DFT results

DFT (r2SCAN) run on MgFeCrO4 in P4_122 finished: Curie point = 105 K, T_ord (mean field) = 190 K, paramagnetic Curie–Weiss temperature = -170 K, energy width of the spin-wave spectrum = 38 meV, spin stiffness D = 99 meV Å², exchange stiffness constant = 1.1 pJ/m; vs measured: MgFeCrO4 (spinel, Fd-3m): Curie temperature 323 K (approximate; very weakly magnetic at room temperature)
DFT (r2SCAN) run on CrPa2O7 in R-3m finished: Curie point = 198 K, T_ord (mean field) = 314 K, paramagnetic Curie–Weiss temperature = 314 K, energy width of the spin-wave spectrum = 106 meV, spin stiffness D = 121 meV Å², exchange stiffness constant = 0.80 pJ/m
DFT (r2SCAN) run on Rb3LiHg2F9 in P-3m1 finished: Curie point = 95 K
r2SCAN+U run on CaEu(OH)2Br2 in P3m1 finished: Curie point = 4.7 K, T_ord (mean field) = 9.6 K, paramagnetic Curie–Weiss temperature = 9.6 K, energy width of the spin-wave spectrum = 1.1 meV
r2SCAN+U run on CsEuTaS4 in P2_1/m finished: Curie point = 0.71 K, T_ord (mean field) = 1.4 K, paramagnetic Curie–Weiss temperature = 1.4 K, energy width of the spin-wave spectrum = 0.18 meV, spin stiffness D = 0.27 meV Å², exchange stiffness constant = 0.00 pJ/m
DFT (r2SCAN) run on Co3FeS4 in P-43m finished: Curie point = 284 K, T_ord (mean field) = 816 K, energy width of the spin-wave spectrum = 246 meV, spin stiffness D = 129 meV Å², exchange stiffness constant = 1.1 pJ/m
DFT (r2SCAN) run on CoZn6 in Fm-3m finished: Curie point = 304 K, T_ord (mean field) = 378 K, paramagnetic Curie–Weiss temperature = 378 K, energy width of the spin-wave spectrum = 288 meV
r2SCAN+U run on Eu2IrH5 in I4mm finished: Curie point = 21 K, T_ord (mean field) = 32 K, paramagnetic Curie–Weiss temperature = 32 K, energy width of the spin-wave spectrum = 5.5 meV, spin stiffness D = 4.8 meV Å², exchange stiffness constant = 0.26 pJ/m; vs measured: Eu2IrH5 (Fm-3m): Curie temperature 20 K
DFT (r2SCAN) run on CaCu3Cr2Sb2O12 in Pn-3 finished: Curie point = 128 K, T_ord (mean field) = 180 K, paramagnetic Curie–Weiss temperature = -97 K, energy width of the spin-wave spectrum = 82 meV, exchange stiffness constant = 1.9 pJ/m
DFT (r2SCAN) run on Na2Tl3OsO6 in C2/m finished: Curie point = 148 K, spin stiffness D = 589 meV Å², exchange stiffness constant = 1.3 pJ/m
DFT (r2SCAN) run on Nb3CrGa2C2 in P3m1 finished: Curie point = 224 K, T_ord (mean field) = 589 K, paramagnetic Curie–Weiss temperature = 589 K, spin stiffness D = 78 meV Å², exchange stiffness constant = 0.63 pJ/m
DFT (r2SCAN) run on NiPt2O6 in P-31m finished: Curie point = 117 K, T_ord (mean field) = 145 K, paramagnetic Curie–Weiss temperature = 145 K, energy width of the spin-wave spectrum = 33 meV